## Sn(OH)₃-OIn(OH)₂(H₂O) in water, dash indicates the target bond, before onset of attack
B3LYP-D4/C-PCM results
Sn-O distance (bond to the leaving group): 1.942 Å

## the second transition state in the aqueous cleavage of the Sn-O bond of Sn(OH)3-OZn(OH)(H2O)2 (a cluster model of an oxide of In, Ga, Zn or Sn, such as IGZO or ITO) by H2O2 (keeping its O-O bond), 3 further explicit waters, etchant at 1 mol/L, a path on which the metal first binds the new group; at this point: 2 H transfers
B3LYP-D4/C-PCM results
Sn-O distance (bond to the leaving group): 2.313 Å
magnitude of the imaginary frequency: 583 cm-1

## the first intermediate in the aqueous cleavage of the Sn-O bond of Sn(CH3)(OH)2-OSn(OH)2CH3 (a cluster model of a tin-oxo resist) by HO2⁻ (keeping its O-O bond), 3 further explicit waters, etchant at 1 mol/L, a path on which the metal first binds the new group; at this point: with the bond whole and a new group other than water on the metal
B3LYP-D4/C-PCM results
Sn-O distance (bond to the leaving group): 1.991 Å

## second transition state in the aqueous cleavage of the Sn-O bond of Sn(OH)3-OSi(OH)3 (a cluster model of a silicate of Sn) by HF2⁻, 3 further explicit waters, etchant at 1 mol/L, a path on which the metal first binds the new group; at this point: Sn-F forms
B3LYP-D4/C-PCM results
Sn-O distance (bond to the leaving group): 1.980 Å
magnitude of the imaginary frequency: 99 cm-1
Sn-F distance (forming bond): 2.968 Å
angle between the forming bond and the bond to the leaving group: 79 degrees

## the first transition state in the aqueous cleavage of the Sn-O bond of Sn(OH)3-OSn(OH)2CH3 (a cluster model of a tin-oxo resist) by H2O2 (keeping its O-O bond), 3 further explicit waters, etchant at 1 mol/L, a path on which the metal first binds the new group; at this point: Sn-O forms
B3LYP-D4/C-PCM results
Sn-O distance (bond to the leaving group): 2.136 Å
magnitude of the imaginary frequency: 80 cm-1
Sn-O distance (forming bond): 3.250 Å
angle between the forming bond and the bond to the leaving group: 81 degrees

## the second transition state in the aqueous cleavage of the Sn-O bond of Sn(OH)3-OIn(OH)2(H2O) (a cluster model of an oxide of In, Ga, Zn or Sn, such as IGZO or ITO) by H2O2 (keeping its O-O bond), 3 further explicit waters, etchant at 1 mol/L, a path on which the metal first binds the new group; at this point: H transfer
B3LYP-D4/C-PCM results
Sn-O distance (bond to the leaving group): 2.145 Å
magnitude of the imaginary frequency: 413 cm-1

## second transition state in the aqueous cleavage of the Sn-O bond of Sn(OH)3-OIn(OH)2(H2O) (a cluster model of an oxide of In, Ga, Zn or Sn, such as IGZO or ITO) by HF, 3 further explicit waters, etchant at 1 mol/L, a path on which the metal first binds the new group; at this point: Sn-O breaks
B3LYP-D4/C-PCM results
Sn-O distance (bond to the leaving group): 3.053 Å
magnitude of the imaginary frequency: 108 cm-1

## second TS of F⁻-induced Sn–O bond scission in aqueous Sn(OH)₂F-OSn(OH)₃ (a molecular model of SnO₂), 3 further explicit waters, etchant at 1 mol/L, a path on which the metal first binds the new group; at this point: Sn-O breaks
B3LYP-D4/C-PCM results
Sn-O distance (bond to the leaving group): 3.119 Å
magnitude of the imaginary frequency: 59 cm-1